SiO2, recoiling Si atom, α-quartz structure, bonded to 4 O, 180-atom cell at 0 K, kicked along [-0.76 1 -0.24 0.7], 9° from pointing at a bonded neighbour, on a line that passes 0.2 Å from the O atom 1.6 Å ahead, one trajectory after a recoil of 29.7 eV by r²SCAN molecular dynamics → final N_vac(O) 1, final N_vac(Si) 0.00, number of displaced atoms remaining (interstitial, off-site or antisite) 4, number of replacement atoms (excluding antisites) 0.00, final distance of the primary recoil atom from its original lattice site 0.6 angstrom